DFT results

Calculations on atomic F adsorbed on amorphous SiO2 with 4.1 Si-CH3 per nm² (areal density of adsorbates: 0.69 nm⁻²) with HSE06-D3//r2SCAN+rVV10 (remark: not checked against measurements; one small patch, and a learned potential made the glass; at best metastable, as a reacted form is lower in r2SCAN+rVV10) yield an adsorbate binding energy Eb (more negative = stronger binding) of -1.34 eV and an energy of adsorption from half an isolated F2 molecule of -0.57 eV.